Formula, System, Functional, Remark, Result
scission of the Si-N bond of Si(OH)₃-NHSiH₃ (a Si3N4 model cluster) by OH⁻ in aqueous solution, "explicit solvation by 4 further H2O, 1 mol dm⁻³ etchant, by an associative mechanism", ωB97M-V/C-PCM//B3LYP-D4, "this method missed its lab check; in ωB97M-V/SMD it lies below a neighboring minimum, so is no barrier from that side", ΔG‡ for Si-N cleavage with H transfer via TS3 measured from the separated reactants at 25 °C 29.4 kJ mol⁻¹
aqueous-phase HCl attack that cleaves the Ti–O bond of the Ti-silicate model cluster TiF₃-OSi(OH)₃, "3 additional explicit water molecules, 1 M preassociated etchant, incoming ligand binds to the metal first", LC-ωPBE-D3(BJ)/SMD//B3LYP-D4, "this method missed its lab check; no saddle was found, so a constrained structure stands in for it; includes the metal's uptake of water; the metal may hold too few waters; forms with a further bridge, which can be much lower, were left out", Gibbs free energy of TS3 (Ti-O bond cleavage) relative to the separated reactants at 25 °C 12.8 kJ mol⁻¹